DFT results

formula; space group; method; remark; result
tetragonal ReAlSn; P4/nmm; DFT-PBEsol; -; "shear modulus (Hill average) 110.0 GPa; Young's modulus (Hill average) 270.3 GPa; elastic constant C11 286.6 GPa; elastic constant C12 119.2 GPa; elastic constant C13 113.3 GPa; elastic constant C33 235.4 GPa"
CoNiGa2Ge2; P-4m2; DFT-PBEsol; -; "density of states within about 0.4 eV of the Fermi level 0.571 states/eV per atom; highest zone-centre vibration of the computed cell 268.7 cm⁻¹; energy of mixing from CoGaGe and NiGaGe in the P4/nmm structure 11.74 meV/atom"
rhombohedral NaYSSe; R3m; DFT-PBEsol; -; volume 23.5 Å³/atom
WAg2; Immm; EAM (force field); -; bulk modulus 141 GPa
tetragonal Na2LiPSe4; I-4; DFT (r2SCAN); -; electron effective mass 0.74 m_e
cubic TiMo3; Fm-3m; OFR2; -; "density of states within about 0.2 eV of the Fermi level 0.795 states/eV per atom; mean Fermi velocity 5.585 10⁵ m/s; energy relative to the Immm structure 28.48 meV/atom"
trigonal MgPb2SSe2; P-3m1; DFT-PBEsol; -; calculated band gap 0.40 eV
tetragonal BSi2P; I-42d; DD-r²SCANH; -; calculated smallest direct gap 0.990 eV
cubic NbPtIn; F-43m; DFT (LDA); -; volume 19.4 Å³/atom
triclinic SrB2SiS6; P1; vdW-DF3-opt1; -; hole mass (harmonic mean over directions) 1.308 m_e
trigonal CaLaPt2Zn2; P-3m1; hybrid DFT (HSE06); -; lowest optical phonon at the zone centre (negative if imaginary) 60.03 cm⁻¹
Sn3GeO4; R3; hybrid DFT (HSE06); -; "highest zone-centre vibration of the computed cell 496.5 cm⁻¹; energy of mixing from SnO and GeO in the P213 structure -4.722 meV/atom"
rhombohedral HgCd3S3Se; R3m; r²SCAN+D3(BJ); -; volume 26.0 Å³/atom
Mg2CdZnTe4; Pmm2; WC; -; formation energy -0.54 eV/atom
trigonal TiNb2V2N5; P3m1; DFT (r2SCAN); doubtful; resistivity at 300 K 58.5 μΩ cm
monoclinic In2Al4AsP3Sb2; C2; revPBE0; -; calculated band gap 1.82 eV